DFT results

Compound & Space group & Case & Functional & Remark & Result \\
\hline
ScPt$_{5}$Ge & P4/mmm, tetragonal & - & r2SCAN & - & formation energy -0.88 eV atom⁻¹ \\
Ag$_{3}$Cu$_{4}$O$_{8}$ & P$\bar{1}$, triclinic & - & r2SCAN & - & magnetic moment 0.00 μB per atom \\
ReAs$_{2}$ & P6$_{3}$/mmc, hexagonal & face: (0 0 1) & r2SCAN, with faces that a learned potential relaxed and DFT didn't & - & energy of formation of a 5 nm nanocrystal based on surface slabs optimised with an ML potential instead of DFT 0.148 eV atom⁻¹ \\
InGaAs2 & I-42d & - & r2SCAN & - & optical dielectric constant calculated with r2SCAN 12.57 \\
YAu$_{2}$ & I4/mmm, tetragonal & - & r2SCAN & - & shear elastic modulus 39 GPa; Young's modulus 105 GPa \\
Ir$_{3}$CuBe$_{4}$ & Im$\bar{3}$m, cubic & - & r2SCAN & - & mean atomic volume 10.6 Å^3/atom \\
Sr$_{3}$NiCu$_{2}$ & Cmcm, orthorhombic & (010) slab & RPBE & - & RPBE adsorption energy of H -0.36 eV; *N$_{2}$ adsorption energy ΔE from RPBE -0.27 eV; RPBE ΔΔE_ads (H − N$_{2}$) -0.10 eV \\
Li2BaMg2Si2 & R-3m & (10-11) surface & r2SCAN & on (10−11), N next to Ba and Mg, H to Si & r2SCAN final-state (FS) energy of NH$_{3}$ split into neighbouring adsorbates -0.82 eV \\
Ni$_{3}$Ga$_{2}$Al & P$\bar{3}$m1, trigonal & - & r2SCAN & - & incompressibility 177 GPa \\
Ba$_{23}$Sr$_{6}$CuO$_{30}$ & P1, triclinic & - & PBE0 & - & formation energy -2.54 eV atom⁻¹ \\
Pt$_{2}$GaGe & P2$_{1}$/c, monoclinic & (010) slab & the study of adsorption in BEEF-vdW (on RPBE's structures) & - & BEEF-vdW ensemble uncertainty in the O adsorption energy 0.39 eV; standard deviation σ$_{BEEF}$ of the binding energy of adsorbed CO 0.18 eV; BEEF-vdW ensemble spread of the difference between the O* and CO* binding energies 0.54 eV \\
ordered Hg$_{0.5}$Zn$_{0.5}$Br$_{2}$ & I$\bar{4}$, tetragonal & - & HSE06 & - & computed energy gap 3.20 eV \\